| compound | symmetry | system | functional | result |
|---|---|---|---|---|
| ordered Mg0.5Zn0.5Pd (101) surface | I4/mmm, tetragonal | - | r²SCAN | surface energy 1.57 J/m² |
| Mg4Se3Br2 | Fdd2 | Li on Mg's site | r2SCAN+rVV10, against HSE06's band edges | dopant acceptor level above the valence-band top 0.43 eV; defect's deepest level, from the nearer band edge 0.43 eV |
| LuMg2Rh2 (001) surface | I4/mmm, tetragonal | sites: 2 | RPA, on RPBE's structures | adsorption energy of CO in the RPA -0.11 eV |
| HgHfO3 | P21/m, monoclinic | - | HSE06 | volume 15.6 Å³ per atom |
| wurtzite-derived ZnSiN2 | - | Ag in an interstitial position | r2SCAN, against HSE06's band edges | defect's donor level, below the conduction-band bottom 0.41 eV; defect's acceptor level, above the valence-band top 4.44 eV; defect's deepest level, from the nearer band edge 0.68 eV |
| TcN | Pm-3m | (310) surface | r²SCAN | work function 4.47 eV |
| RbNa2BiTe3 | P213, cubic | - | r2SCAN+rVV10 | shear modulus 8 GPa; Young's modulus 21 GPa |
| Bi5Ir2O12 | C2/m, monoclinic | - | r²SCAN | shear modulus 48 GPa; Young's modulus 127 GPa |